cobalt (Co) (P6_3/mmc, no. 194) (under uniaxial strain perpendicular to (10-10), in-plane lattice parameters fixed) was studied in DFT (PBEsol) (remark: past the first instability in PBEsol), where its magnetic moment (per 2-atom cell, at 33% tensile strain) equals 3.62 μB and its magnetic moment (per 2-atom cell, at 36% tensile strain) equals 3.66 μB.